| crystal | space group | case | method | remark | result | experiment |
|---|---|---|---|---|---|---|
| Ru₂WV₃ | - | (010) film, film thickness ~13 Å, {110}-oriented with respect to the parent cubic axes, Fe in place of the outermost Ru | GGA-PBEsol | doubtful | largest local magnetic moment (spin contribution) 0.617 Bohr magnetons | - |
| MnYSiN | - | (100) film, roughly 7 angstroms thick, using the ordered phase's crystallographic axes | HISS | - | largest local magnetic moment (spin contribution) 3.942 Bohr magnetons | - |
| K₄Cu₂SbBi | Amm2 | substitutional Sn impurity at the Sb site, substitution level 1/4 | DD-RSH-CAM | - | largest local magnetic moment (spin contribution) 0.167 Bohr magnetons | - |
| CrTi₄Zr₂N₇ | I4/mmm | - | HSE | not the ground state | largest local magnetic moment (spin contribution) 2.798 Bohr magnetons | - |
| Ni₂LaO₄ | C2/c | - | r2SCAN+rVV10 | - | largest local magnetic moment (spin contribution) 0.489 Bohr magnetons | - |
| Cu₅Sc₅O₁₃ | P1 | - | HSE | - | largest local magnetic moment (spin contribution) 0.689 Bohr magnetons | - |
| CuCo | R3̄m | (101̄1) face, film 8.5 angstroms in thickness | HSE | - | largest local magnetic moment (spin contribution) 2.049 Bohr magnetons | - |
| InFeZr₂ | P4/mmm | (110) face, film 6.7 angstroms in thickness | LDA | doubtful | largest local magnetic moment (spin contribution) 0.002 Bohr magnetons | - |
| FeRaTeO₆ | P312 | - | SOGGA11 | - | largest local magnetic moment (spin contribution) 1.664 Bohr magnetons | - |
| PtCoF₆ | P3̄1c | - | r2SCAN+rVV10 | - | largest local magnetic moment (spin contribution) 2.675 Bohr magnetons | - |
| chalcopyrite-type silver iron disulfide | - | - | GGA-PBEsol | - | largest local magnetic moment (spin contribution) 2.817 Bohr magnetons | - |
| CuMn₄S₈ | F4̄3m | (001) face, film 9.2 angstroms in thickness | GGA-PBEsol | not the ground state; doubtful | largest local magnetic moment (spin contribution) 1.992 Bohr magnetons | - |
| CdV₂Br₆ | C2/m | - | rev-vdW-DF2 | - | largest local magnetic moment (spin contribution) 2.617 Bohr magnetons | - |
| rock-salt neodymium monophosphide | - | - | HSE | - | largest local magnetic moment (spin contribution) 2.859 Bohr magnetons | ordered moment 1.8 μB (cubic, for Nd, 4.2 K) |
| Sr4N2BrI | R-3m | C substituting for N, 1 in 8 | MS-PBEl | doubtful: differences from other cells or methods may come from unequal k-meshes, smearings or other settings | largest local magnetic moment (spin contribution) 0.302 Bohr magnetons | - |
| MoCu₂Cl₆ | R3 | - | HSE06+D3(BJ) | - | largest local magnetic moment (spin contribution) 1.593 Bohr magnetons | - |
| Fr4IrO4 | C2/m | - | mBEEF | not the ground state | largest local magnetic moment (spin contribution) 1.622 Bohr magnetons | - |
| MnGa2O4 | I-4 | - | mBEEF | - | largest local magnetic moment (spin contribution) 4.526 Bohr magnetons | MnGa2O4 (spinel, Fd-3m): ordered moment 3.6 μB (for Mn, Mn2+ on tetrahedral A sites, neutron diffraction) |
| NbMoHf2O8 | C222 | - | HSE | - | largest local magnetic moment (spin contribution) 2.547 Bohr magnetons | - |
| Ni₆CrSb | P4/mmm | neutral Cr vacancy, supercell size: 32 atoms | r²SCAN | - | largest local magnetic moment (spin contribution) 2.634 Bohr magnetons | - |
| V₂Sc₂AsP₃O₁₆ | Cm | - | r²SCAN | - | largest local magnetic moment (spin contribution) 1.865 Bohr magnetons; formation energy referenced to the C2/m phases of ScVP₂O₈ and ScVAs₂O₈ 5.741 meV/atom | - |
| Bi₂FeF₈ | C2/m | (010) face, film 3.7 angstroms in thickness | GGA-PBEsol | - | largest local magnetic moment (spin contribution) 3.382 Bohr magnetons | - |
| NbMo₂VSe₈ | P6̄m2 | - | HISS | - | largest local magnetic moment (spin contribution) 1.335 Bohr magnetons | - |
| VMnInF₆ | P312 | - | GGA-PBEsol | - | largest local magnetic moment (spin contribution) 4.322 Bohr magnetons | - |
| VRb₂F₂Cl₄ | C2/m | (110) face, film 5.6 angstroms in thickness | PBEsol+SOC | - | largest local magnetic moment (spin contribution) 0.935 Bohr magnetons; largest single-atom μ_orb (magnitude) 0.039 Bohr magnetons | - |
| V₅KS₈ | C2/m | - | HSE | doubtful | largest local magnetic moment (spin contribution) 1.744 Bohr magnetons | - |
| NiMnF₆ | R3̄ | (112̄0) face, film 12.4 angstroms in thickness | r²SCAN | - | largest local magnetic moment (spin contribution) 2.833 Bohr magnetons | - |
| Ba3NiO4 | R-3c | - | HSE | - | largest local magnetic moment (spin contribution) 1.418 Bohr magnetons | - |
| InZnMoF₆ | P312 | - | GGA-PBEsol | - | largest local magnetic moment (spin contribution) 1.916 Bohr magnetons | - |
| CaRb₂Br₄ | C2/m | substitutional Se impurity at the Br site (next to 2 Ca), substitution level 1/20 | r²SCAN | doubtful: two programs disagree under PBEsol | largest local magnetic moment (spin contribution) 0.701 Bohr magnetons | - |
| RuAgKF₆ | P312 | - | r2SCAN+rVV10 | doubtful: the cell's symmetry or starting geometry may have kept it from a lower structure | largest local magnetic moment (spin contribution) 1.340 Bohr magnetons | - |
| Cr₂Sr₃O₈ | C2 | - | r²SCAN | - | largest local magnetic moment (spin contribution) 0.817 Bohr magnetons | - |